Computed values

Fe7Ni2 intermetallic [P-3m1] | EAM (force field) | elastic constant C44: 57.15 GPa | Poisson's ratio (Voigt–Reuss–Hill average): 0.318 | aggregate compressional wave velocity VP: 5.569 km/s | aggregate shear-wave velocity VS: 2.875 km/s | Debye temperature from elastic wave velocities: 422.3 K
Ni3Ga intermetallic [I4/mmm] | r²SCAN | average vF: 1.806 10⁵ m/s | Voigt–Reuss–Hill shear modulus: 71.95 GPa | Young's modulus (Voigt–Reuss–Hill average): 193.3 GPa | elastic constant C11: 282.0 GPa | elastic constant C12: 140.8 GPa | elastic constant C13: 192.4 GPa
titanium zirconium ruthenium nitride Ti2ZrRuN4 [P-6m2], at 9 GPa | PET-MAD-S 1.6 (machine-learned potential) | cell volume per atom: 10.1 A^3/atom
W3NbS7Se [P3m1], at 1 GPa | r²SCAN+rVV10 | DOS near EF (about ±0.4 eV): 0.200 states/eV per atom
TaFe [Pm-3m], spins up-up-down-down | GGA-PBEsol (remark: doubtful) | total energy with respect to the ferromagnetically initialised state: 59.62 meV per Fe atom
SrMg2La intermetallic [Fm-3m] | SOGGA | lowest optical-branch frequency at the BZ center (negative for an imaginary mode): 110.2 cm^-1
Cd2SiGeP3Sb [P1] | HSE | density: 4.702 g/cc | mean nearest-neighbour (NN) spacing: 2.382 Å | unit-cell parameter a: 5.842 Å | lattice parameter b: 5.948 Å | c: 6.825 Å | ⟨d⟩ from the Sb site to its 4 NNs: 2.670 Å
nickel silicide NiSi [Pmmn] | r²SCAN | DOS near EF (about ±0.2 eV): 0.258 states/eV per atom | average vF: 6.174 10⁵ m/s
Li2AlGaSe4 [I-4] | PET-OMAD-S (machine-learned potential) | E_f: -0.97 eV atom⁻¹
Nb3Se4 [P63/m] | PET-OMat-S (machine-learned potential) | Voigt–Reuss–Hill shear modulus: 42.58 GPa | Young's modulus (Voigt–Reuss–Hill average): 107.1 GPa | elastic constant C11: 111.2 GPa | elastic constant C12: 41.02 GPa | elastic constant C13: 54.49 GPa | elastic constant C33: 152.0 GPa
CrVO4 [Cmmm] | rSCAN (remark: doubtful) | magnetic moment: 0.50 μB/atom
V2Cr3Fe intermetallic [R-3m] | r²SCAN | E_f: 0.26 eV atom⁻¹
Ti2Ni4SnGa intermetallic [P4/mmm] | r²SCAN | E_f: -0.34 eV atom⁻¹
copper iron oxide CuFeO2 [P63/mmc], spins parallel | AM05+U (remark: doubtful: it relaxed to a cell whose proportions differ from the given one's by over 8%) | maximum atom-resolved spin moment: 4.365 μ_B [measured: CuFeO2 (delafosite, R-3m): ordered moment 4.4 μB (for Fe)]
Mo2Nb2CN3 [P3m1], +2.4% uniaxial strain along [0001], other dimensions held | r²SCAN | DOS near EF (about ±0.2 eV): 0.337 states/eV per atom | E_strain: 11.98 meV atom⁻¹ | uniaxial stress (tension positive): 15.27 GPa
cadmium mercury zinc sulfide CdHgZn2S4 [C2] | HSE | calculated Eg: 2.09 eV
Mg2Pd2TeSeO12 [C2] | HSE | cell volume per atom: 10.8 A^3/atom
Mo5Ni6Al [Immm] | MACE-MPA-0 (machine-learned potential) (remark: without LO-TO splitting) | highest optical phonon frequency at Γ: 275 cm^-1
Sr2Pb2Mg2P2BiSb [Cm], on the lattice of Sr2Ca2Mg2P2BiSb | GGA-PBEsol (remark: doubtful) | effective mass of electrons: 0.40 m_0
titanium aluminum lead carbide Ti4AlPbC2 [P-6m2] | DFT-LDA | E_f: -0.75 eV atom⁻¹
hafnium titanium oxide HfTi7O16 [P1], -2% uniaxial strain along [001] | GFN1-xTB (tight binding) (remark: doubtful) | effective mass of electrons: 3.14 m_0
CuIn5 [Cmmm], on the lattice of AgIn5 | optB88-vdW | calculated Eg: 0.00 eV
Zn6MgSe5Te2 [R3m], +1.6% biaxial strain in the (0001) plane, other dimensions held | GGA-PBEsol | E_strain: 4.615 meV atom⁻¹ | average in-plane stress (tensile positive): 1.972 GPa
Mo3Pt2Cu3 intermetallic [R32] | GGA-PBEsol | DOS near EF (about ±0.2 eV): 0.533 states/eV per atom